Computed values

4-atom Ta cluster on the Ru(0001) surface, most favorable lying-down configuration by r²SCAN+rVV10 => minimum Ta–Ta distance within the cluster 2.88 angstrom, d$_{min}$(Ru_surf) 2.36 angstrom, Bader net charge on the supported cluster (positive = electron-deficient) 2.78 e, Hirshfeld net spin population N↑ − N↓ of the cluster 0.0 μ_B, cluster adhesion energy referenced to the unrelaxed gas-phase cluster in its supported shape (positive means bound) 22.35 eV
elementary step Si$_3$H$_8$* + * → SiH$_3$SiH$_2$SiH$_2$* + H* on CoSi$_2$(111) with Si termination by harmonic transition-state theory on RPBE//rev-vdW-DF2 (remark: a pose with a barely broken bond is lower; the saddle is mainly another motion than the bond's breaking) => log10 k$_b$ (s⁻¹ per site, unit coverages) at 300 °C 2.9
polar orthorhombic (Pca21) ZrO2 with La on 6.25% of the cation sites and compensating vacancies on 1.56% of the O sites, (111) film at 0% biaxial strain, one quasi-random Zr30La2O63 cell, single domain, axis 1 the long one and 3 along the polarization as counted from fluorite by r²SCAN+rVV10 (remark: not checked against measurements) => piezoelectric tensor element e33 -1.62 C/m², piezoelectric tensor element e31 -1.63 C/m², piezoelectric tensor element e32 -1.91 C/m², piezoelectric tensor element e15 -0.29 C/m², piezoelectric tensor element e24 0.69 C/m²
gaseous Ge(OH)(dmamp), name: (1-dimethylamino-2-methyl-2-propoxo)(hydroxo)germanium by PBE0-D3(BJ)//ωB97X-D3(BJ) (remark: not checked against measurements) => vertical ionisation energy (VIE) 8.04 eV, adiabatic ionisation energy 7.38 eV
amorphous InGaZnO$_4$, O atom (neighbours Ga at 1.91 Å (which has 4 O), Zn at 1.93 Å (4 O), Zn at 2.13 Å (4 O), In at 2.18 Å (3 O); 2.52 Å from the defect) at an O vacancy (charge 0; the missing O was bonded to 3 In and 1 Zn; nearest metals In at 1.3 Å, In at 2.1 Å, Zn at 2.2 Å, In at 2.9 Å and Ga at 3.0 Å), broadened by 1 eV, energy scale aligned to the experimental peak of ZnO by LAK with a full core hole on r²SCAN geometries (remark: not checked against measurements; a learned potential made the glass) => O K-edge absorption intensity at the top of peak 1 of 2 (as a cross section) 1.02 Mb, σ$_{abs}$ at O K-edge peak 2 of 2 1.08 Mb
clean copper (111) surface, reaction HfCp(NMe2)3 → Hf(C5H5)(NMe2)2* + NMe2* (HfCp(NMe2)3 = (cyclopentadienyl)tris(dimethylamido)hafnium) at a full inhibitor layer of CF3COOH (bound by CF3COOH → C2O2F3* + ½ H2; 6.1 per nm²), less one molecule per cell,, lateral cell area: 1.48 nm² by r²SCAN+rVV10 (remark: not checked against measurements; a surface atom is drawn up, over an unknown barrier; from a constrained structure, not a true saddle; the adsorbed precursor is ionized, so this holds only at about one per cell; the inhibitors move aside, over an unknown barrier) => E$_a$ from the adsorbed state 1.52 eV
CsCl-type RuAl bicrystal with Si-for-Ru substitution at its Σ5 (210)[001] symmetric tilt boundary, boundary loaded with 0.84 solute atoms per nm² by LAK + Landauer transport (remark: the same calculation in r2SCAN missed its lab check on pure metals' clean boundaries; may not be converged) => solute contribution to the specific grain boundary resistance 0.64 fΩ m², resistance-area product 2.59 fΩ m², average reflection probability R 77.4 %, Landauer conductance per unit cross-sectional area 0.2995 ×10¹⁵ S/m²
perovskite-type CaTiO$_3$ with 1 Ca atom and 1 O atom removed from a cell of 8 formula units, most favorable arrangement found, cell and ions relaxed, space group P1, referred to pseudo-cubic axes a ≤ b ≤ c by DFT-PBEsol (remark: not checked against measurements; functionals give different space groups; the cell is polar, so this may be a frozen ferroelectric's response; includes local shifts around the defects) => ionic contribution to the polarization based on formal charges 18.6 μC/cm²